Computed values

Rh3S8 [R-3], Se substituting for S (4-fold site), 1 in 24 by MS-B86bl -> DOS within ~0.4 eV of EF 0.327 states/eV per atom
Fe2Pd9Bi [P4/mmm], Cu substituting for Pd (site 2 of 4), 1 in 18 by GGA-PBEsol -> DOS within ~0.4 eV of EF 0.849 states/eV per atom, spin polarization around the Fermi energy -46.28 %, total magnetization of the cell 17.52 μB, largest on-site spin moment 3.373 μB
IrNiSe4 [C2/m], neutral Se vacancy (next to 2 Ir and 1 Ni), 36-atom cell by r²SCAN+rVV10 -> DOS within ~0.4 eV of EF 0.407 states/eV per atom
La3Au8Al3 [P-1], neutral Au vacancy defect (site 3 of 4), 28-atom cell by WC -> DOS within ~0.4 eV of EF 0.559 states/eV per atom
rock-salt InP [Fm-3m], Ag substituting for In, 6.25% Ag by HSE03 -> DOS within ~0.4 eV of EF 0.381 states/eV per atom
MnCo2Al [Fm-3m], Sn substituting for Co, 1 in 16 by GGA-PBEsol -> DOS within ~0.4 eV of EF 0.611 states/eV per atom, spin polarization around the Fermi energy 56.06 %, total magnetization of the cell 33.08 μB, largest on-site spin moment 2.683 μB
Al2AsSb [Cm], P substituting for Sb (site 2 of 3), 1 in 8 by HISS -> DOS within ~0.4 eV of EF 0.209 states/eV per atom
BaSr2Al2SnO9 [P-3m1] by WC -> DOS within ~0.4 eV of EF 0.647 states/eV per atom
Ba2In3Ga4Sn [P-4m2], neutral In on the Ga site (site 3 of 3), 30-atom cell by r2SCAN meta-GGA -> DOS within ~0.4 eV of EF 0.311 states/eV per atom
Co3PdNi3 [R3] by r²SCAN+rVV10 -> DOS within ~0.4 eV of EF 0.978 states/eV per atom, spin polarization around the Fermi energy -73.76 %, largest on-site spin moment 2.012 μB
Co2AgCu4 [R3m], Au substituting for Co (site 1 of 2), 25% Au by r2SCAN meta-GGA -> DOS within ~0.4 eV of EF 0.456 states/eV per atom, spin polarization around the Fermi energy -40.60 %, total magnetization of the cell 5.604 μB, largest on-site spin moment 1.960 μB
Pd3Al [P4/mbm], Ga substituting for Al, 1 in 8 by r2SCAN meta-GGA -> DOS within ~0.4 eV of EF 0.546 states/eV per atom
NbMnRuIr [F-43m], neutral Nb on the Ru site, 32-atom cell by GGA-PBEsol -> DOS within ~0.4 eV of EF 0.564 states/eV per atom, spin polarization around the Fermi energy 25.41 %, total magnetization of the cell 35.18 μB, largest on-site spin moment 3.637 μB
BaRh6Si4 [P-6m2] by HSE06 hybrid DFT -> DOS within ~0.4 eV of EF 0.253 states/eV per atom
Hf2Ge [I4/mcm], In substituting for Ge, 1 in 8 by HSE06 hybrid DFT -> DOS within ~0.4 eV of EF 0.344 states/eV per atom
NbMo17C9 [Cm] by r²SCAN-L -> DOS within ~0.4 eV of EF 0.642 states/eV per atom
Hf3PdNiAuAl3 [P3], neutral Hf on the Al site, 27-atom cell by r2SCAN meta-GGA -> DOS within ~0.4 eV of EF 0.505 states/eV per atom
InBSb2 [P3m1] by r²SCAN+rVV10 -> DOS within ~0.4 eV of EF 0.223 states/eV per atom
K2ZrTaO6 [Fm-3m], neutral N interstitial, 30-atom cell by MVS -> DOS within ~0.4 eV of EF 0.073 states/eV per atom
WPd9Zn2 [P4/mmm], Pt substituting for Pd (site 2 of 4), 1 in 36 by r2SCAN meta-GGA -> DOS within ~0.4 eV of EF 0.632 states/eV per atom
IrRh5Pt4 [P4/mmm], Ag substituting for Rh (site 2 of 3), 20% Ag by DFT-LDA -> DOS within ~0.4 eV of EF 1.323 states/eV per atom
silver(II) sulfate [P-1], Br substituting for S, 1 in 6 by r2SCAN meta-GGA -> DOS within ~0.4 eV of EF 0.322 states/eV per atom
W5Mo7 [P2/m], neutral C at an interstitial site, 24-atom cell by GGA-PBEsol -> DOS within ~0.4 eV of EF 0.617 states/eV per atom
Ta3W2N5 [Amm2], neutral W vacancy defect (site 2 of 2), 50-atom cell by r²SCAN-L -> DOS within ~0.4 eV of EF 0.241 states/eV per atom